First-principles data

1. bismuth antimonate (P1): HSE (remark: doubtful: it includes the strain energy of another functional's geometry) mixing energy relative to BiO2 and SbO2 in the C2/c structure -2.386 meV atom⁻¹
2. BiSb3O8 (C2): HSE (remark: doubtful: it includes the strain energy of another functional's geometry) mixing energy relative to BiO2 and SbO2 in the C2/c structure -116.4 meV atom⁻¹